Calculated properties

Within r2SCAN meta-GGA, Ga2LaLuZr in I-4m2 (4 GPa) (remark: without LO-TO splitting) is found to have a highest zone-center phonon of 231 cm-1. Within PET-OMat-S (machine-learned potential), IrPdSi2 in Pmc2_1 (remark: without LO-TO splitting) is found to have a highest zone-center phonon of 411 cm-1. Ge4SSe3 in R-3m was studied in PET-OMat-S (machine-learned potential) (remark: without LO-TO splitting), where its highest zone-center phonon equals 217 cm-1. BiOPSr4 in I4mm was studied in HSE06 hybrid DFT (remark: without LO-TO splitting), where its highest zone-center phonon equals 313 cm-1. MgCuZn2 in P63/mmc was studied in DFT (PBEsol) (remark: without LO-TO splitting), where its highest zone-center phonon equals 285 cm-1. Within HSE12, Co4Ge4NbTa3 in P-43m (+1% uniaxial deformation along [110], cell otherwise fixed) (remark: without LO-TO splitting) is found to have a highest zone-center phonon of 325 cm-1. S3Sn2Te in P3m1 was studied in r2SCAN+rVV10 (remark: without LO-TO splitting), where its highest zone-center phonon equals 332 cm-1. I6Na2Ru in R-3 was studied in rVV10 (remark: without LO-TO splitting), where its highest zone-center phonon equals 168 cm-1. Al3As3Ga2Sb2 in Cm (+1% isotropic strain within the (001) plane) was studied in HSE06 hybrid DFT (remark: without LO-TO splitting), where its highest zone-center phonon equals 352 cm-1. Cl4Rb2Zn in I4/mmm was studied in DFT (PBEsol) (remark: without LO-TO splitting), where its highest zone-center phonon equals 220 cm-1. YPdAu4 in F-43m was studied in DFT (PBEsol) (remark: without LO-TO splitting), where its highest zone-center phonon equals 247 cm-1. NbO4Y in Cmc2_1 was studied in DFT (PBEsol) (remark: without LO-TO splitting), where its highest zone-center phonon equals 859 cm-1. In the lab, NbO4Y (M fergusonite (monoclinic), C2/c) shows a highest zone-centre phonon of 832 cm⁻¹ (Raman-active modes only, Raman spectroscopy).